Calculated properties

We ran HSE12s on a (10-10)-oriented surface of hexagonal MnFrBr3 in P63/mmc, No. 194 (d_slab = 13.2 Å) (remark: not the ground state) and found that its largest spin moment on one atom is 4.701 μB. When a (10-10)-oriented surface of trigonal Co2CdF6 in P-31m, No. 162 (d_slab = 9.0 Å) is calculated with DFT (r2SCAN), the largest spin moment on one atom is 2.690 μB. When a (100)-oriented surface of tetragonal ZnNdAsO in P4/nmm, No. 129 (d_slab = 8.0 Å) is calculated with DFT (PBEsol) (remark: doubtful: the result may have an error that comes from the set-up or the analysis), the largest spin moment on one atom is 2.913 μB. We ran DFT (PBEsol) on GdZnAsO in P4/nmm and found that its largest spin moment on one atom is 6.833 μB.